Calculated properties

r²SCAN-D4//ωB97X-D3(BJ) gives the post-reactive complex for TaH2(CH3O)3 + SiH4 → TaH3(CH3O)2 + SiH3OCH3 (ligand exchange, gas phase) (total electron spin 0) (remark: not checked against measurements) an enthalpy at 298 K relative to the separated reactants of 25.5 kJ/mol. PBE0-D3(BJ)//ωB97X-D3(BJ) predicts that the pre-reaction complex of the gas-phase oxidative addition Rh(acac)(CO) + HBr → RhH(acac)Br(CO) (singlet; acac: acetylacetonate) (remark: not checked against measurements) has an enthalpy at 298 K relative to the separated reactants of -84.2 kJ/mol. PW6B95-D3(BJ)//ωB97X-D3(BJ) gives a ligand-exchange intermediate for WOF4(g) + Ga(CH3)3(g) → WO(CH3)F3(g) + Ga(CH3)2F(g) (2S+1 = 1, bonds present: old and new, off-path structure) (remark: not checked against measurements) an enthalpy at 298 K relative to the separated reactants of -34.6 kJ/mol. PBE0-D3(BJ)//ωB97X-D3(BJ) gives the product complex of the gas-phase reaction HfCp2Cl2 + Si(OSiH3)3 → HfCp2Cl + SiCl(OSiH3)3 (doublet; second reactant: a molecular model of an E′ centre, which is a threefold Si with an unpaired electron; surface modeled: silica) (remark: not checked against measurements; strong spin-orbit coupling is left out) an enthalpy at 298 K relative to the separated reactants of -77.5 kJ/mol. PBE0-D3(BJ)//ωB97X-D3(BJ) gives the reactant complex of the gas-phase ligand exchange SiH(CH3)2(N(CH3)2) + Al(CH3)3 → Si(CH3)3(N(CH3)2) + AlH(CH3)2 (total electron spin 0) (remark: not checked against measurements) an enthalpy at 298 K relative to the separated reactants of -95.8 kJ/mol. PW6B95-D3(BJ)//ωB97X-D3(BJ) gives the reactant complex of the gas-phase abstraction Cu(Me-amd) + Cl → Cu(CH3NC(CH2)NCH3) + HCl (doublet; Me-amd: N,N'-dimethylacetamidinate) (remark: not checked against measurements) an enthalpy at 298 K relative to the separated reactants of -329.1 kJ/mol. r²SCAN-D4//ωB97X-D3(BJ) predicts that the product complex of the gas-phase protolysis Ir(CH2CHCHCH2)Cp + N2H4 → Ir(CH2CHCHCH2)(NH2NH) + CpH (singlet) (remark: not checked against measurements) has an enthalpy at 298 K relative to the separated reactants of 47.2 kJ/mol. ωB97M-V//ωB97X-D3(BJ) predicts that the product complex of the gas-phase ligand exchange Ni(tmeda)Cl2 + AlI3 → Ni(tmeda)ClI + AlClI2 (triplet; tmeda: tetramethylethylenediamine) (remark: not checked against measurements) has an enthalpy at 298 K relative to the separated reactants of -167.2 kJ/mol. PBE0-D3(BJ)//ωB97X-D3(BJ) predicts that the reactant complex of the gas-phase protolysis Ir(cod)Cp + HI → Ir(cod)I + CpH (singlet; cod: 1,5-cyclooctadiene) (remark: not checked against measurements) has an enthalpy at 298 K relative to the separated reactants of -31.7 kJ/mol. PBE0-D3(BJ)//ωB97X-D3(BJ) gives the reactant complex of the gas-phase abstraction Cu(P(CH3)3)(acac) + NH2 → Cu(CH3C(O)CHC(CH2)O)(P(CH3)3) + NH3 (doublet; acac: acetylacetonate) (remark: not checked against measurements) an enthalpy at 298 K relative to the separated reactants of -109.6 kJ/mol. PBE0-D3(BJ)//ωB97X-D3(BJ) gives the pre-reaction complex of the gas-phase oxidative addition RuH2(PF3)3 + HI → RuH3I(PF3)3 (total electron spin 0) (remark: not checked against measurements) an enthalpy at 298 K relative to the separated reactants of -87.9 kJ/mol. PBE0-D3(BJ)//ωB97X-D3(BJ) gives the reactant complex of the gas-phase reaction Ru(C2H5)Cp(CO)2 + HOSiH2OSiH2OH → Ru(OSiH2OSiH2OH)Cp(CO)2 + C2H6 (singlet; path: proton relay through the neighboring OH; second reactant: a molecular model of a pair of neighbouring silanols; surface modeled: silica) (remark: not checked against measurements) an enthalpy at 298 K relative to the separated reactants of -30.7 kJ/mol. ωB97M-V//ωB97X-D3(BJ) gives an intermediate of the gas-phase ligand exchange NbH3Cp2 + Al(CH3)3 → NbH3(CH3)Cp + Al(CH3)2Cp (singlet state, old and new bonds both present) (remark: not checked against measurements) an enthalpy at 298 K relative to the separated reactants of 116.4 kJ/mol. PBE0-D3(BJ)//ωB97X-D3(BJ) gives the encounter complex of the gas-phase O transfer RhCl(PF3)2 + N2O → RhOCl(PF3)2 + N2 (total electron spin 0) (remark: not checked against measurements) an enthalpy at 298 K relative to the separated reactants of -46.0 kJ/mol. ωB97M-V//ωB97X-D3(BJ) gives an intermediate along the protonolysis pathway RhF6(g) + HCl(g) → RhClF5(g) + HF(g) (quartet state, no reacting bonds besides the old Rh-F and the new H-F) (remark: not checked against measurements) an enthalpy at 298 K relative to the separated reactants of -93.7 kJ/mol. PW6B95-D3(BJ)//ωB97X-D3(BJ) gives the reactant complex of the gas-phase ligand exchange MoF5 + SiH3N(CH3)2 → Mo(N(CH3)2)F4 + SiH3F (doublet) (remark: not checked against measurements) an enthalpy at 298 K relative to the separated reactants of -123.8 kJ/mol.